DFT results

r2SCAN meta-GGA gives Ar bound to the W vacancy in cubic tungsten nitride WN (No. 221) (Ar environment: 3 W + 7 N, off-lattice host N) (remark: not checked against measurements; the lowest interstitial has a host atom off its site, which may take a high barrier to reach; in the undisturbed crystal it would dissolve less, bind to vacancies much more strongly and perhaps move faster; the small cell strains the interstitial, raising its energy) an interstitial Ar–vacancy binding energy without zero-point correction (positive = attractive) of 5.79 eV and a binding energy E_b between the vacancy and the Ar interstitial (zero-point vibrations included, positive if binding is favourable) of 5.79 eV.

r2SCAN+rVV10 on rescaled r2SCAN geometries gives Ar bound to the N vacancy in orthorhombic molybdenum nitride MoN (No. 62) (Ar coordinated by 6 Mo and 8 N) (remark: not checked against measurements; the small cell strains the interstitial, raising its energy) an interstitial Ar–vacancy binding energy without zero-point correction (positive = attractive) of 4.22 eV and an energy released when the vacancy captures an interstitial Ar atom (positive if exothermic, with r²SCAN zero-point correction) of 4.21 eV.

PBEsol on rescaled r2SCAN geometries gives Ar bound to the Ni vacancy in cubic nickel silicide Ni3Si (No. 221) (Ar coordination: 11 Ni + 1 Si, one Si atom shifted from Si site to Ni site) (remark: not checked against measurements; the lowest interstitial has a host atom off its site, which may take a high barrier to reach; in the undisturbed crystal it would dissolve less, bind to vacancies more strongly and perhaps move faster; the small cell strains the interstitial, raising its energy) an interstitial Ar–vacancy binding energy without zero-point correction (positive = attractive) of 4.81 eV and an energy released when the vacancy captures an interstitial Ar atom (positive if exothermic, with r²SCAN zero-point correction) of 4.81 eV.

RPBE on rescaled r2SCAN geometries predicts that Ar bound to the Ti vacancy in tetragonal titanium nitride Ti2N (No. 136) (Ar coordinated by 4 N and 5 Ti) (remark: not checked against measurements) has an interstitial Ar–vacancy binding energy without zero-point correction (positive = attractive) of 3.59 eV and an energy released when the vacancy captures an interstitial Ar atom (positive if exothermic, with r²SCAN zero-point correction) of 3.60 eV.